- rhombohedral CSi6Sn [R3m, no. 160]: LAK average DOS within approximately ±0.4 eV of the Fermi level 0.053 states/eV per atom
- rhombohedral C2TaV [R-3m, no. 166]: rSCAN average DOS within approximately ±0.4 eV of the Fermi level 0.399 states/eV per atom
- monoclinic HfO8Ta2Zr [Pm, no. 6], neutral native oxygen interstitial (O_i), 24-atom supercell: PBEsol average DOS within approximately ±0.4 eV of the Fermi level 0.296 states/eV per atom
- orthorhombic HfN4VZr2 [Cmmm, no. 65]: PBEsol average DOS within approximately ±0.4 eV of the Fermi level 0.385 states/eV per atom, spin polarization near the Fermi level 2.28 %, largest on-site spin moment 0.950 μ_B, formation energy referenced to the Cmmm phases of Hf3VN4 and Zr3VN4 6.859 meV/atom
- HfTiN2 [P4/mmm]: PBE average DOS within approximately ±0.4 eV of the Fermi level 0.402 states/eV per atom
- HfZr3CN3 [Amm2], Ti substituting for Hf, 1 in 4: PBEsol average DOS within approximately ±0.4 eV of the Fermi level 0.287 states/eV per atom
- NbWS2Te2 [P3m1]: PBEsol (remark: doubtful) average DOS within approximately ±0.4 eV of the Fermi level 0.460 states/eV per atom
- cubic InNi2Ti [Fm-3m, no. 225], hafnium substituting for titanium (Hf_Ti), 12.5% Hf-doped: r2SCAN average DOS within approximately ±0.4 eV of the Fermi level 0.737 states/eV per atom
- trigonal MoN3TaW [P3m1, no. 156]: r2SCAN average DOS within approximately ±0.4 eV of the Fermi level 0.471 states/eV per atom
- Mo, substitutional zinc atom (Zn_Mo), on 1 of 32 sublattice sites: PBEsol average DOS within approximately ±0.4 eV of the Fermi level 0.636 states/eV per atom
- Cu4SbAs [P4mm], Ga substituting for As, 1 in 4: optB88-vdW average DOS within approximately ±0.4 eV of the Fermi level 0.325 states/eV per atom
- Zr2Ta5C7 [C2/m], neutral Zr-on-Ta antisite (site 3 of 3), 28-atom cell: r2SCAN average DOS within approximately ±0.4 eV of the Fermi level 0.275 states/eV per atom
- orthorhombic NbSi4TaTi2 [Pmmm, no. 47]: r2SCAN average DOS within approximately ±0.4 eV of the Fermi level 0.453 states/eV per atom
- monoclinic ordered PtGe0.25Si0.75 [Pm, no. 6], arsenic substituting for silicon (As_Si) (site 1 of 3), 16.7% As-doped: PBE average DOS within approximately ±0.4 eV of the Fermi level 0.316 states/eV per atom
- CNb2Sn MAX phase, nitrogen substituting for carbon (N_C), 25% N-doped: r2SCAN average DOS within approximately ±0.4 eV of the Fermi level 0.496 states/eV per atom
- triclinic C5GeSi6 [P1, no. 1]: PBEsol average DOS within approximately ±0.4 eV of the Fermi level 0.102 states/eV per atom